At the PET-MAD-S 1.6 (machine-learned potential) level, Hg1 Mg2 S1 Se2 [#156] shows an elastic constant C44 of 16.03 GPa, a Poisson's ratio (Hill average) of 0.347, a longitudinal speed of sound in a polycrystal of 3.962 km/s, a transverse speed of sound in a polycrystal of 1.918 km/s and an elastic Debye temperature of 216.0 K.
At the MACE-MPA-0 (machine-learned potential) level, Co2 Fe1 In4 [#139] (remark: without LO-TO splitting) shows a highest zone-center phonon frequency of 206 cm-1.
According to HSE06, Ca1 Ga2 Se4 [#111] (remark: without LO-TO splitting) has a highest zone-center phonon frequency of 282 cm-1.
According to PBEsol, Ca2 Cu1 Ga1 Rh1 [#44] (at 1.5 GPa) has a lowest optical phonon at the zone centre (negative if imaginary) of 103.6 cm⁻¹.
At the PBEsol level, Pb1 Si2 Sn3 [#44] (+3.6% biaxial strain in the (100) plane) shows a density of states within about 0.2 eV of the Fermi level of 0.185 states/eV per atom, an energy relative to the unstrained cell of 19.00 meV/atom and a mean in-plane stress, positive in tension of 2.516 GPa.
At the r2SCAN level, Ge3Si6C [R3m] shows a density of states within about 0.2 eV of the Fermi level of 0.048 states/eV per atom.
At the MACE-MPA-0 (machine-learned potential) level, Sn2PbSi5 [Cm] shows a formation energy of 0.20 eV/atom.
According to r2SCAN, Li2 Na2 S3 Se1 Zr1 [#1] (remark: doubtful) has a hole mass (harmonic mean over directions) of 2.370 m_e.
According to RPA@r²SCAN, BaCaPdCd [R3m] has a formation energy of -0.36 eV/atom.
According to HSE06, orthorhombic GeS [Pnma] (+0.8% uniaxial strain along [001]) has a calculated band gap of 1.71 eV. Experimentally, unstrained GeS (Pnma) has a band gap of 1.6 eV.
At the HSE06 level, Ag2BiGaTe4 [I-4] shows a formation energy of -0.24 eV/atom.
According to HSE06, O4 Te1 Zn1 [#13] (at 4 GPa) has a calculated smallest direct gap of 3.329 eV.
According to MACE-MPA-0 (machine-learned potential), LiTlZrF6 [P312] (+3% biaxial strain in the (0001) plane) has a volume of 19.1 Å³/atom.
According to r²SCAN+SOC, NbMo3 [Immm] has a calculated band gap of 0.00 eV.
At the PET-MAD-S 1.6 (machine-learned potential) level, Mo1 Ti5 [#123] (remark: without LO-TO splitting) shows a highest zone-center phonon frequency of 232 cm-1.
At the MACE-MPA-0+D3(BJ) (machine-learned potential) level, As1 La2 Nb1 O8 [#119] shows a bulk modulus of 117 GPa.